Computed values

formula, case, functional, remark, N–Si bond length [Å], N–Al(ads) bond length [Å]
β-Si₃N₄ (0001) facet functionalized with NH₂ at 6.0/nm² and NH at 6.0/nm², "surface N atom (bonded to 2 Si, and to Al of the adsorbate; 1.5 Å below the adsorbate-free surface's top heavy atom) beside the adsorbed product of the step N-AlMeCl* + NH3 → N-AlCl(NH2)* + CH4 (earlier: AlMe2Cl monomer binds at N-H and loses Me as CH4), coverage 0.67 × 10¹⁴ cm⁻²", r2SCAN+rVV10, the product may have lower forms, 1.70, 1.86